| Formula | Space group | System | Theory | Remark | Result |
|---|---|---|---|---|---|
| reaction Ru(CO)4(PH3)(g) → Ru(CO)4(g) + PH3(g) | - | - | PBE0-D3(BJ)//ωB97X-D3(BJ) | not checked against measurements | bond strength (BDE, 0 K) 1.29 eV |
| silicon | Fd-3m, no. 227 | Rh dopant on the Si lattice site at the Shockley partial with 90° between its line and Burgers vector, Burgers vector 1/6⟨112⟩, line along ⟨110⟩, glide plane (111), core structure: glide set, with the double-period reconstruction, one defect per 15.4 Å of line | r2SCAN | not checked against measurements | charge transition level ε(0/-1) at the dislocation core, relative to the bulk VBM 0.14 eV; Fermi level above the bulk VBM at which the defect in the bulk changes between charge states +1 and 0 0.43 eV; Fermi level above the bulk VBM at which the defect in the bulk changes between charge states 0 and -1 0.72 eV |
| cubic scandium oxide | - | Mg(i) center | HSE06 | a lower state may be missing; the carriers may be the host's own; this method missed its lab check on levels | no-phonon line energy for hole trapping by the defect in charge state +1 4.85 eV; Franck-Condon shift d_FC for capture of a hole by a center of charge +1 1.04 eV; mean phonon energy E_ph for capture of a hole by the +1 charge state 63 meV; S (Huang–Rhys, lower bound) for h⁺ capture at q = +1 16.5; classical NMP hole-capture barrier (initial charge state +1) 3.46 eV; E_em (radiative h⁺ capture, initial charge +1) 3.80 eV |
| amorphous oxide with a metal composition of In:Ga:Zn = 1:3:6 | - | Zn atom (bonded to 5 O; to 4 O without the defect; 2.60 Å from the defect) at interstitial H (charge -1; as a hydroxyl; nearest metals Zn at 2.4 Å, Zn at 2.4 Å, Zn at 2.6 Å, Ga at 2.7 Å and Ga at 2.8 Å) | r2SCAN | such values missed their lab check; a learned potential made the glass; metals trap two of the electrons, and in HSE06 such forms are almost never as stable as charge +1; includes a lasting rearrangement of the glass | ⁶⁷Zn quadrupolar coupling constant C_Q -11.7 MHz; quadrupole asymmetry parameter η 0.72 |
| gas-phase dissociative ionization e⁻ + Ru(allyl)2(CO)2 → Ru(allyl)2(CO) + CO⁺ + 2 e⁻ | - | - | ωB97M-V//ωB97X-D3(BJ) | not checked against measurements | thermodynamic energy threshold E_thr at 0 K 15.73 eV |
| the reaction CH3CH(CH3)OH* → CH3CH(CH2)OH* + H* on Cu(111) | - | - | r²SCAN+rVV10//rev-vdW-DF2 | not checked against measurements | energy of reaction with all species adsorbed separately 0.65 eV |
| (bis(trimethylsilyl)amido)diethylindium adsorbed on α-cristobalite SiO2(101) with 4.9 single silanols per nm² | - | coverage 0.61 per nm², intact | r²SCAN+rVV10 | - | q_ads (Bader, net) 0.12 e; adsorption-induced vacuum level shift -0.32 eV |
| gallium zinc oxide (amorphous, 1 Ga per 2 Zn) | - | Zn atom (bonded to 4 O; to 5 O without the defect; 3.00 Å from the defect) at an O vacancy holding two H (charge 0; as two H on metals; the missing O was bonded to 1 Ga and 3 Zn; nearest metals Zn at 1.6 Å, Ga at 1.9 Å, Zn at 1.9 Å, Zn at 3.0 Å and Zn at 3.2 Å) | HSE06 on r²SCAN geometries | such values missed their lab check; a learned potential made the glass; the sign means little, as η is near 1 | ⁶⁷Zn quadrupolar coupling constant C_Q -23.7 MHz |
| indium zinc oxide (amorphous, 1 In per 2 Zn) | - | Zn atom (bonded to 5 O; 2.45 Å from the defect) at interstitial H (charge -1; as a hydroxyl; nearest metals Zn at 2.4 Å, Zn at 2.5 Å, In at 2.6 Å, In at 2.6 Å and In at 2.8 Å) | r2SCAN | such values missed their lab check; a learned potential made the glass; it may ionize in a larger cell; metals trap two of the electrons, and in HSE06 such forms are almost never as stable as charge +1; includes a lasting rearrangement of the glass | ⁶⁷Zn quadrupolar coupling constant C_Q -13.2 MHz; quadrupole asymmetry parameter η 0.78 |
| bare Mo(110) surface | - | (cyclopentadienyl)trimethoxohafnium adsorbed, 1.12 nm² cell | optB88-vdW//r²SCAN+rVV10 | not checked against measurements | non-dissociative adsorption energy (negative if bound) -3.00 eV |
| WF6/Al(111), clean surface | - | coverage 0.91 per nm², intact | rev-vdW-DF2 | the same calculation in r2SCAN+rVV10 missed its lab check; partly dissociated, with a bond stretched by over 18%; at best metastable, as a reacted form is lower in r2SCAN+rVV10 | E_ad (negative values indicate attraction to the surface) -1.20 eV |
| Y-substituted GaN in the zinc blende structure, with an Y cation site fraction of 8.33% | - | stress-free, one quasi-random Ga44Y4N48 cell | r²SCAN+rVV10 | - | volume per cation site 23.57 Å^3 |
| molybdenum phosphide | P-6m2, no. 187 | freestanding 0.84-nm-thick (10-10)-oriented thin film, 6 atomic layers, unlike faces with the top one P-terminated, with 9.7 N atoms/nm² adsorbed in an ordered layer on the top face, 300 K, current along [1-210] | PBEsol + non-self-consistent spin-orbit coupling on rescaled r²SCAN geometries | not checked against measurements | Sharvin conductance per width G_Sh/W at a Fermi-level offset of -0.2 eV 6.74 G₀/nm; Sharvin conductance per width G_Sh/W at a Fermi-level offset of -0.1 eV 5.64 G₀/nm; Sharvin conductance per width G_Sh/W at a Fermi-level offset of +0.1 eV 5.73 G₀/nm; Sharvin conductance per width G_Sh/W at a Fermi-level offset of +0.2 eV 5.69 G₀/nm |
| nickel monoaluminide | Pm-3m, no. 221 | vacancy-mediated migration of titanium, on Al's site, paired with a vacancy of Al | RPBE on r²SCAN geometries | not checked against measurements; an upper bound; activation energies built on it missed their lab check | barrier to long-range 3D migration 1.75 eV; energy of the highest solute–vacancy exchange transition state above the lowest-energy solute–vacancy pair 1.63 eV |
| Mo2C | Pbcn | Co migration by the vacancy mechanism, on Mo's site, paired with a vacancy of Mo, axes a < c < b | HSE06 on r²SCAN geometries | a hybrid on so coarse a k-mesh is unreliable in a metal | Co magnetic moment in the lowest-energy configuration 1.90 Bohr magnetons |
| polar orthorhombic HfO2 (space group 29) with cation-site Gd at 6.25% and compensating O vacancies on 1.56% of the O sublattice | - | (111) film at +2% biaxial strain, one quasi-random Hf30Gd2O63 cell, single domain, axis 1 the long one and 3 along the polarization as counted from fluorite | r2SCAN | not checked against measurements | C44 81 GPa; C55 48 GPa; C66 97 GPa |
| 1T-ZrS2 monolayer, free-standing, with adjacent upper-face and lower-face S vacancies at minimum separation and one Ag atom | - | at the transition state for passing through | r²SCAN+rVV10 | - | E_def(sheet) 0.47 eV |
| the gas-phase ion-pair formation e⁻ + (CF3CO)2O → CF3C(O)OC(O)CF2⁺ (rearranged) + F⁻ + e⁻ | - | parent molecule: trifluoroacetic anhydride | PBE0-D3(BJ)//ωB97X-D3(BJ) | not checked against measurements | thermodynamic energy threshold E_thr at 0 K 9.58 eV |
| amorphous oxide with a metal composition of In:Ga:Zn = 3:1:1 | - | O atom (bonded to 2 In and 1 Ga; 2.62 Å from the defect) at an O vacancy (charge +2; the missing O was bonded to 1 In and 2 Ga; nearest metals Ga at 2.0 Å, In at 2.1 Å, Ga at 2.3 Å, Zn at 2.7 Å and In at 3.4 Å) | r2SCAN | such values missed their lab check; a learned potential made the glass | ¹⁷O quadrupolar coupling constant C_Q 4.22 MHz; quadrupole asymmetry parameter η 0.65 |
| IrAl | Pm-3m, no. 221 | freestanding 1.48-nm-thick (110)-oriented thin film, 7 atomic layers, 300 K, current along [001] | PBEsol on rescaled r²SCAN geometries | not checked against measurements | Sharvin conductance per unit width 11.5 G₀/nm; G_ballistic/A 0.600 ×10¹⁵ S/m²; conductance per unit cross section relative to bulk in the ballistic limit 1.75; ratio of electrical conductivity to that of the bulk for a common constant relaxation time 1.54 |
| iridium | Fm-3m, no. 225 | B(i) center, under 1 bar each of B2H6 and H2, if no compound forms | PBEsol on rescaled r²SCAN geometries | the same calculation in r2SCAN missed its lab check on heats of solution; beyond the dilute limit, so only a formal value | base-10 logarithm of the solid solubility of boron at 800 °C in atoms per matrix atom 0.6 |
| equilibrium in water between reactants [WO3(OH)]⁻ + H2O2 and products [WO2(O2)(OH)]⁻ + H2O | - | ligand, in any protonation state: peroxide | DLPNO-CCSD(T)/CBS//B3LYP-D4 plus ωB97M-V/SMD solvation with no outer waters | not checked against measurements, and ωB97M-V/SMD's mean absolute error on binding constants is 8.1 log units | logarithm of the equilibrium constant (log_10 K) at 25 °C 5.2 |
| SiCl2CH2CHCH2(ads) → CH2CHCH2(ads) + SiCl2(ads) on IrSi(011) with Si termination, axes b < a < c | - | - | harmonic transition-state theory on optB88-vdW//rev-vdW-DF2 | the same calculation in rev-vdW-DF2 missed its lab check on barriers | lg(k_fwd/s⁻¹) at 200 °C 5.9; lg(k_fwd/s⁻¹) at 300 °C 7.3; lg(k_fwd/s⁻¹) at 400 °C 8.2; log10 k_b (s⁻¹ per site, unit coverages) at 300 °C 4.9 |
| TiCpCl3 adsorbed on Si-terminated TiSi(210) (axes b < c < a) | - | - | rev-vdW-DF2 | this method missed its lab check | adsorption energy, with more negative values meaning stronger binding -2.08 eV; ΔE_f [Ti(s), CH4(g), HCl(g), H2(g) reference] -0.94 eV |
| amorphous InGaZnO4 of low density (5.24 g/cm³) | - | O atom (bonded to 1 In and 2 Zn at 1.90 to 2.05 Å), defect-free, quenched sample 7 | LAK on r²SCAN geometries | such values missed their lab check; a learned potential made the glass | ¹⁷O quadrupolar coupling constant C_Q 4.87 MHz |
| the aqueous cleavage of the Si-O bond of SiF3-OSi(OH)3 (a cluster model of SiO2) by OH⁻ | - | 3 further explicit waters, etchant at 1 mol/L, associative path | DLPNO-CCSD(T)/CBS//B3LYP-D4 plus ωB97M-V/SMD solvation | this method missed its lab check; the change with temperature is unreliable | log10(k_Eyring/s⁻¹) per bond at 80 °C with 1 mol/L etchant 0.0 |
| interstitial Co inside the layer in free-standing monolayer 2H-WSe2 | - | - | r²SCAN+rVV10 | the same atoms are lower as another defect; not checked against measurements | q = 0 formation energy w.r.t. hcp Co 3.31 eV |
| reaction dmbd* + O* → CH3C(CH)C(CH2)CH3* + OH* on Ru(10-11) | - | dmbd: 2,3-dimethylbutadiene | optB88-vdW//rev-vdW-DF2 | the same calculation in rev-vdW-DF2 missed its lab check | ΔE‡ from the separately adsorbed reactants 1.25 eV |
| the aqueous equilibrium [Si(C2HO4)(OH)3(H2O)] ⇌ [Si(C2O4)(OH)3]⁻ + H2O + H⁺ | - | ligand, in any protonation state: oxalate | r²SCAN-D4/SMD//B3LYP-D4 with 12 explicit outer waters | the same calculation in ωB97M-V/SMD missed its lab check; the method's mean absolute error on like measurements is 2.6 log units | acid ionization constant (pK_a) at 25 °C -2.4 |
| wurtzite Al0.67Sc0.33N doped with Zn on 12.5% of cation sites and charge-compensated by vacancies on 4.17% of the N sites | - | stress-free, one quasi-random Al26Sc16Zn6N46 cell | r²SCAN+rVV10 | - | effective coordination of Al atoms 3.9; mean bond length around Al 1.898 Å; effective coordination of Sc atoms 4.0; mean bond length around Sc 2.091 Å; effective coordination of Zn atoms 3.1; mean bond length around Zn 1.974 Å |
| amorphous In-Ga-Zn oxide (In:Ga:Zn = 1:1:4) | - | metal with a share of the trapped electrons at interstitial H (charge -1; with two electrons trapped on metals) | LAK ΔSCF on r²SCAN geometries | not checked against measurements; a learned potential made the glass; most sites may ionize in a larger cell; some sites include a lasting rearrangement of the glass; most sites are probably less stable than at charge +1 | 1σ spread of the Zn 2p core-level binding-energy shift over 9 sites where that atom is Zn 0.26 eV |
| 4H-SiC(0001) surface with each outermost Si atom capped by a single H | - | reaction Si-H* + Hf(NMe2)4 → Si-Hf(NMe2)3* + HNMe2 (Hf(NMe2)4 = tetrakis(dimethylamido)hafnium), 0.98 nm² cell, gas at 10 Pa | transition-state theory on ωB97M-V//r²SCAN+rVV10 | r2SCAN+rVV10 missed its lab check on sticking probabilities; from a constrained structure, not a true saddle; on the hexagonally stacked one of this polytype's two terraces; with estimated vibrations | log10 of the site-normalized net reaction rate in s⁻¹ at 150 °C, with competing channels neglected -8.0; log10 of the site-normalized net reaction rate in s⁻¹ at 250 °C, with competing channels neglected -7.5; log10 of the site-normalized net reaction rate in s⁻¹ at 350 °C, with competing channels neglected -7.2; log10 of the site-normalized net reaction rate in s⁻¹ at 450 °C, with competing channels neglected -6.9 |